HSE06 run on NbSi3C4 [Pm], germanium substitutional on carbon (Ge_C) (site 1 of 8), 1-in-16 replacement (remark: doubtful: it includes the strain energy of another functional's geometry) finished: substitution energy E_sub = 3.42 eV